First-principles data

[r²SCAN] spinel MgO4Rh2, (1 0 0)-oriented surface (remark: may be polar): specific surface energy = 1.92 J m⁻²